[DFT (LDA)] Ba2Sr2AsSbCl2 [P2/m, monoclinic] (remark: doubtful: it includes the strain energy of another functional's geometry): E_form = -1.68 eV atom⁻¹
[PET-OMAD-S (machine-learned potential)] Cd4Cu4As3P [I4mm, tetragonal]: elastic modulus C44 = 17.27 GPa, Poisson's ratio ν_H in the Hill approximation = 0.424
[DFT-PBEsol] InGa5Bi6 [P3m1, trigonal], at 4 gigapascals: calculated band-gap energy = 0.00 eV
[vdW-DF-cx] Sn5SSe3Te [I4mm, tetragonal]: cell volume per atom = 28.0 Å3/atom
[M06] InGaAl2P2Sb2 [P2, monoclinic], (001) plane strained biaxially by +2.4%, remaining dimensions unchanged: calculated band-gap energy = 1.17 eV
[r2SCAN+rVV10] Nb6InSn [Pm-3]: cell volume per atom = 18.5 Å3/atom
[r2SCAN+SOC] GaAu2Cu9 [P-3m1, trigonal]: cell volume per atom = 12.8 Å3/atom
[HSE06+D3(BJ)] PdNO2Cl6 [Cmmm, orthorhombic], at 1.5 gigapascals: calculated band-gap energy = 0.00 eV
[DFT-HSE06] CuInAl3GaO8 [R3m], -1.5% biaxial strain in the (0001) plane: calculated direct band gap = 1.623 eV, energy relative to the unstrained structure = 5.015 meV/atom, mean biaxial stress (tension positive) = -5.405 GPa
[rVV10] Hf4Se4TeS3 [P3m1, trigonal]: cell volume per atom = 25.7 Å3/atom
[optPBE-vdW] SrTl2P2 [P63/mmc]: lowest q = 0 optical phonon frequency ν_opt (minus sign if imaginary) = 17.68 cm^-1
[mBEEF] MoRh3Ga2 [P4/mmm]: E_form = -0.59 eV atom⁻¹